First-principles data

When a sheet of Cr2ICl2Br3 is calculated with DFT (r2SCAN) (remark: doubtful: the cell and its end members may not have kept one structure), the ΔE_mix vs. isostructural 2D Cr2Cl3Br3 and 2D Cr2I3Br3 is -2.983 meV atom⁻¹.